Calculated properties

An O atom (bonded to 1 Ga and 3 Zn; 3.62 Å from the defect) at an O vacancy (charge 0; the missing O was bonded to 3 In and 1 Zn; nearest metals Zn at 1.7 Å, In at 1.8 Å, In at 2.6 Å, In at 3.1 Å and In at 3.3 Å) in melt-quenched amorphous InGaZnO4 (quench rate 3 K/ps) was studied in HSE06 on r2SCAN geometries (remark: such values missed their lab check; a learned potential made the glass; the sign means little, as η is near 1), where its oxygen-17 quadrupolar coupling C_Q equals 2.88 MHz.